Calculations on the (110) Rb3CrH6 surface (space group Fm-3m) (6.2 Å thick) with PBEsol+DMFT yield a computed E_gap of 2.5 eV.

With HSE06 hybrid DFT, we obtain for the (010) Y6Au5Sn surface (space group Cmmm) (7.6 Å thick) a computed E_gap of 0.0 eV.

When bulk NbTe2 (phase not stated) is measured, the band gap is 0 eV (metallic, no gap). With HSEsol, we obtain for an atomically thin sheet of NbTe2 (space group P-6m2) (1 ML) a computed E_gap of 0.0 eV.

With DFT (PBEsol), we obtain for the (110) Sc3PdAg2 surface (space group P4/mmm) (9.4 Å thick) a computed E_gap of 0.0 eV.